formula & theory & remark & hopping rate per path in the easiest direction at 25 °C [s⁻¹] & hopping rate per path in the easiest direction at 100 °C [s⁻¹] & hopping rate per path in the easiest direction at 250 °C [s⁻¹] & hopping rate per path in the easiest direction at 400 °C [s⁻¹] \\
\hline
one tungsten atom adsorbed on a 1T-phase HfSe₂ monolayer & transition-state theory on r²SCAN+rVV10 & this method missed its lab check on barriers; the prefactor is assumed, and may be tenfold off & 1.4e-05 & 0.062 & 960 & 210000 \\